Calculated properties

With DFT-r2SCAN, we obtain for alpha-quartz-type GaAsO₄ (P3₁21, No. 152) a bandgap pressure coefficient αP of 33.6 meV/GPa, a calculated V(dE_g/dV) of -1.23 eV, a calculated aV (lowest direct gap) of -0.99 eV and a bulk modulus (K) of 36.5 GPa.
Calculations on cubic CuCo₆La₁₂ (Im-3, No. 204) with DFT-r2SCAN yield a ΔHf of 0.0 eV per atom.